First-principles data

* MoVB4 (Immm): HSE06 near-Fermi-level density of states (DOS, window half-width ≈ 0.2 eV) 0.272 states/eV per atom
* In2NAs (P-4m2, tetragonal), under biaxial strain of -2.4% in the (001) plane: LDA near-Fermi-level density of states (DOS, window half-width ≈ 0.2 eV) 0.235 states/eV per atom, average Fermi velocity 3.238 10⁵ m/s, energy relative to the unstrained structure 8.051 meV atom⁻¹, mean in-plane stress (negative in compression) -2.444 GPa